DFT results

compound  symmetry  system  functional  ionization potential [eV]
CuAlSTe  Cc  (010) surface, 7.9 Å film  r²SCAN  5.29
HfZr2TiS8  -  sheet  r²SCAN+D3(BJ)  6.62